Simulation summary

Compound	Case	Method	Remark	Minimum Cu–Cu bond length [angstrom]	max. Cu-Cu bond distance [angstrom]	Length of the shortest copper–carbon bond to the adsorbate [angstrom]	Longest Cu–C bond length to the adsorbate [angstrom]	Interatomic distance of the Cu-Co bond (substrate to adsorbate) [angstrom]
bare Cu(111)	surface Cu atom (bonded to 9 Cu, and to 2 C and Co of the adsorbate; 0.2 Å above the adsorbate-free surface's top heavy atom) beside intact adsorbed dicobalt hexacarbonyl tert-butylacetylene, coverage 0.67 per nm²	r²SCAN+rVV10	partly dissociated, with a bond stretched by over 18%	2.51	2.68	2.07	2.37	2.60